DFT results

formula & space group & theory & static refractive index n(0) & high-frequency dielectric constant ε_∞ & 589 nm refractive index & long-wavelength Δn & birefringence at 589 nm & direct absorption onset at α = 1 μm⁻¹ [eV] \\
\hline
RuNaCsBr₆ & C2, No. 5 & r2SCAN+rVV10 shifted to the HSE06 gap & 1.94 & 3.77 & 2.15 & 0.083 & 0.242 & 1.80 \\
Ac₂CeCs₃Te₆ & C2/m, No. 12 & r2SCAN+rVV10 shifted to the HSE06 gap & 2.17 & 4.70 & 2.27 & 0.074 & 0.096 & 3.69 \\